Al₃InCd₂O₈ (Cm), +4.5% biaxial strain in the (001) plane / MACE-MPA-0 (machine-learned potential) / energy relative to the unstrained cell: 30.89 meV/atom / mean in-plane stress, positive in tension: 9.020 GPa
CuAu-ordered AlGaN₂, -2% biaxial strain in the (001) plane / SCAN / energy relative to the unstrained cell: 9.292 meV/atom / mean in-plane stress, positive in tension: -5.982 GPa
ScB12 (Fm-3m), -2.25% biaxial strain in the (110) plane, other dimensions held / PET-MAD-S 1.6 (machine-learned potential) / energy relative to the unstrained cell: 14.35 meV/atom / mean in-plane stress, positive in tension: -13.84 GPa
SiGe (Ama2), +2% uniaxial strain along [010] / PBE / energy relative to the unstrained cell: 2.990 meV/atom / uniaxial stress, positive in tension: 2.116 GPa
SiGe5N8 (Pm), +0.8% biaxial strain in the (001) plane / r2SCAN / energy relative to the unstrained cell: 1.684 meV/atom / mean in-plane stress, positive in tension: 2.983 GPa
GaAlSc₃N₅ (Imm2), +1.5% biaxial strain in the (010) plane / MACE-MPA-0 (machine-learned potential) / energy relative to the unstrained cell: 5.865 meV/atom / mean in-plane stress, positive in tension: 5.728 GPa
Al₅In₂As₅Sb₂ (R3m), +2% biaxial strain in the (0001) plane / PET-OMat-S (machine-learned potential) / energy relative to the unstrained cell: 7.687 meV/atom / mean in-plane stress, positive in tension: 2.203 GPa
gamma-Zn3P2O8 (P21/c), +1% uniaxial strain along [010] / PET-OMAD-S (machine-learned potential) / energy relative to the unstrained cell: 0.184 meV/atom / uniaxial stress, positive in tension: 0.481 GPa
Cd₆S₃Se₂Te (Cm), -0.5% uniaxial strain along [100] / PET-OMat-S (machine-learned potential) / energy relative to the unstrained cell: 0.113 meV/atom / uniaxial stress, positive in tension: -0.238 GPa
Ti₂ZrBa₃O₉ (Amm2), +3% biaxial strain in the (100) plane / PET-MAD-S 1.6+D3(BJ) (machine-learned potential) / energy relative to the unstrained cell: 14.23 meV/atom / mean in-plane stress, positive in tension: 5.061 GPa
AlInO₃ (C2/m), +4.5% uniaxial strain along [001] / PBEsol / energy relative to the unstrained cell: 14.77 meV/atom / uniaxial stress, positive in tension: 9.101 GPa
WFe (Cmmm), -2% uniaxial strain along [001] / EAM (force field) / energy relative to the unstrained cell: 4.623 meV/atom / uniaxial stress, positive in tension: -5.293 GPa
TiPdGe (P-62m), -2% uniaxial strain along [11-20] / CHGNet 0.3.0 (machine-learned potential) / energy relative to the unstrained cell: 1.116 meV/atom / uniaxial stress, positive in tension: -1.224 GPa
MgSn₂O₃ (P4/nmm), -2.25% biaxial strain in the (001) plane / rev-vdW-DF2 / energy relative to the unstrained cell: 11.99 meV/atom / mean in-plane stress, positive in tension: -4.755 GPa
corundum-type diindium trioxide (R-3c), -2% biaxial strain in the (0001) plane / PBEsol (remark: doubtful) / energy relative to the unstrained cell: 10.30 meV/atom
8H-ZnS (P63mc), +1.6% biaxial strain in the (0001) plane, other dimensions held / PET-OMAD-S (machine-learned potential) / energy relative to the unstrained cell: 5.409 meV/atom / mean in-plane stress, positive in tension: 2.723 GPa
barium zinc oxide (BaZnO₂) (P3₁21), +0.75% biaxial strain in the (0001) plane / PBE / energy relative to the unstrained cell: 0.706 meV/atom / mean in-plane stress, positive in tension: 0.966 GPa
PtCoFe₆ (P4/mmm), -3% uniaxial strain along [110], other dimensions held / EAM (force field) / energy relative to the unstrained cell: 9.119 meV/atom / uniaxial stress, positive in tension: -8.535 GPa
HgGeSb₂ (R3m), -0.8% uniaxial strain along [0001] / MACE-MPA-0 (machine-learned potential) / energy relative to the unstrained cell: 0.232 meV/atom / uniaxial stress, positive in tension: -0.276 GPa
alpha-ditin pyrophosphate, -1.5% biaxial strain in the (001) plane / PBEsol / energy relative to the unstrained cell: 2.370 meV/atom / mean in-plane stress, positive in tension: -1.326 GPa
TiAl₂Ba₃O₈ (Cm), +1% biaxial strain in the (001) plane / MACE-MPA-0 (machine-learned potential) / energy relative to the unstrained cell: 1.104 meV/atom / mean in-plane stress, positive in tension: 1.115 GPa
In₅AlAs₆ (Cm), +1% uniaxial strain along [010] / PBE+D3(BJ) / energy relative to the unstrained cell: 0.571 meV/atom / uniaxial stress, positive in tension: 0.681 GPa
Zr₂O₃S (Pmm2), -1% biaxial strain in the (001) plane / PET-OMat-S (machine-learned potential) / energy relative to the unstrained cell: 2.097 meV/atom / mean in-plane stress, positive in tension: -1.971 GPa
EuGeN₂ (P3m1), +2.4% uniaxial strain along [1-100] / MACE-MPA-0 (machine-learned potential) (remark: doubtful: it relaxed to a cell whose proportions differ from the given one's by over 8%) / energy relative to the unstrained cell: 1.953 meV/atom / uniaxial stress, positive in tension: 1.439 GPa